[SevenNet-l3i5 (machine-learned potential)] BaCaPt2O6 (space group Amm2, #38): cell volume per atom = 13.1 A^3/atom
[B1WC] LiSnNO (space group R3m): calculated electronic band gap = 2.11 eV
[PET-OMat-S (machine-learned potential)] CaZrBi2 (space group R-3m), +2.4% uniaxial strain along [1-100] (remark: without LO-TO splitting): highest optical phonon frequency at Γ = 170 cm-1
[optB86b-vdW] Sc4SSe3Te2 (space group R3m, #160): calculated smallest direct gap = 1.112 eV
[DFT-PBEsol] Cs2BaMnBr6 (space group P-3m1): elastic modulus C44 = 4.33 GPa, largest local magnetic moment (spin contribution) = 4.481 Bohr magnetons, ν_H = 0.238, isotropic aggregate V_P = 2.047 km s⁻¹, aggregate shear-wave velocity V_S = 1.200 km s⁻¹, Debye temperature from elastic wave velocities = 116.2 K
[DFT-r2SCAN] Be3Hg2ZnS6 (space group P3m1, #156), -3.6% biaxial strain in the (0001) plane: energy relative to the unstrained structure = 21.92 meV per atom, mean in-plane normal stress in the tension-positive convention = -5.540 GPa
[GW (G₀W₀@PBEsol)] AgP2 (silver diphosphide) (space group P21/c, #14): calculated electronic band gap = 0.98 eV
[DFT-r2SCAN] CdZn3SeTe3 (space group Amm2, #38): hole effective mass m_h* harmonically averaged over directions = 0.235 m_e
[DFT-PBEsol] Ni5GaAs (space group P4/mmm, #123): cell volume per atom = 11.8 A^3/atom
[HISS] CdCN2 (cadmium cyanamide) (space group R-3m, #166), -1.5% uniaxial strain along [11-20]: calculated smallest direct gap = 4.343 eV
[DFT-r2SCAN] Mo2Si (space group I4/mcm, #140): electronic density of states near the Fermi level (within about 0.4 eV) = 0.697 states/eV per atom
[DFT-r2SCAN] RbNaMgO2 (space group C2/c), +3% biaxial strain in the (001) plane: lattice parameter along the a axis = 6.942 Å, unit cell dimension b = 10.39 Å, c lattice constant = 5.499 Å, ρ = 3.325 g/cc, mean nearest-neighbour distance = 2.264 Å, smallest first-neighbour distance of rubidium = 2.935 Å